First-principles data

r²SCAN+rVV10 with HSE06 band edges predicts that a CdS (110) (F-43m)/Ge$_{3}$N$_{4}$ (10-10) (P31c) heterostructure has a valence-band offset (CdS minus Ge$_{3}$N$_{4}$) of 0.206 eV and a conduction-band offset (CdS minus Ge$_{3}$N$_{4}$) of -1.51 eV.
r²SCAN+rVV10 with HSE06 band edges predicts that an InP (110) (F-43m)/Na$_{2}$HgO$_{2}$ (110) (I4/mmm) heterostructure has a valence-band offset (InP minus Na$_{2}$HgO$_{2}$) of 2.55 eV and a conduction-band offset (InP minus Na$_{2}$HgO$_{2}$) of 1.14 eV.
r²SCAN+rVV10 with HSE06 band edges predicts that P-3m1 Nd2O2Se(01-11) on P4mm BaTiO3(100) (remark: 4f levels left out) has a valence-band offset (Nd$_{2}$O$_{2}$Se minus BaTiO$_{3}$) of 1.73 eV and a conduction-band offset (Nd$_{2}$O$_{2}$Se minus BaTiO$_{3}$) of 1.43 eV.
r²SCAN+rVV10 with HSE06 band edges gives R-3c AlF3(01-12) on Fm-3m SrF2(111) a valence-band offset (AlF$_{3}$ minus SrF$_{2}$) of -2.34 eV and a conduction-band offset (AlF$_{3}$ minus SrF$_{2}$) of -0.660 eV.
r²SCAN+rVV10 with HSE06 band edges predicts that a SiO$_{2}$ (100) (I-42d)/Lu$_{2}$Ti$_{2}$O$_{7}$ (110) (Fd-3m) heterostructure, fit 2 has a valence-band offset (SiO$_{2}$ minus Lu$_{2}$Ti$_{2}$O$_{7}$) of -2.89 eV and a conduction-band offset (SiO$_{2}$ minus Lu$_{2}$Ti$_{2}$O$_{7}$) of 0.665 eV.
r²SCAN+rVV10 with HSE06 band edges predicts that a SrMg$_{2}$Bi$_{2}$ (0001) (P-3m1)/SnO$_{2}$ (101) (P4$_{2}$/mnm) heterostructure, fit 3 has a valence-band offset (SrMg$_{2}$Bi$_{2}$ minus SnO$_{2}$) of 3.26 eV and a conduction-band offset (SrMg$_{2}$Bi$_{2}$ minus SnO$_{2}$) of 0.970 eV.
r²SCAN+rVV10 with HSE06 band edges predicts that Fm-3m BaO(100) on Fm-3m CaF2(111) has a valence-band offset (BaO minus CaF$_{2}$) of 4.70 eV and a conduction-band offset (BaO minus CaF$_{2}$) of -1.57 eV.
r²SCAN+rVV10 with HSE06 band edges gives a RbO (001) (Immm)/TiO$_{2}$ (110) (P4$_{2}$/mnm) heterostructure, fit 3 a valence-band offset (RbO minus TiO$_{2}$) of 2.02 eV and a conduction-band offset (RbO minus TiO$_{2}$) of 2.14 eV.
r²SCAN+rVV10 with HSE06 band edges predicts that Fd-3m Si(110) on P21/c TaON(100) has a valence-band offset (Si minus TaON) of 2.26 eV and a conduction-band offset (Si minus TaON) of 0.301 eV.
r²SCAN+rVV10 with HSE06 band edges predicts that Fm-3m CaO(100) on F-43m GaSb(110) has a valence-band offset (CaO minus GaSb) of -2.96 eV and a conduction-band offset (CaO minus GaSb) of 1.74 eV.
r²SCAN+rVV10 with HSE06 band edges predicts that Pnma Sr2Ge(100) on Pnma Sr2Si(100), fit 2 has a valence-band offset (Sr$_{2}$Ge minus Sr$_{2}$Si) of 0.100 eV and a conduction-band offset (Sr$_{2}$Ge minus Sr$_{2}$Si) of 0.0918 eV.
r²SCAN+rVV10 with HSE06 band edges predicts that P4/nmm SmSF(001) on P4/nmm LaSF(001) (remark: 4f levels left out) has a valence-band offset (SmSF minus LaSF) of 0.368 eV and a conduction-band offset (SmSF minus LaSF) of 0.0527 eV.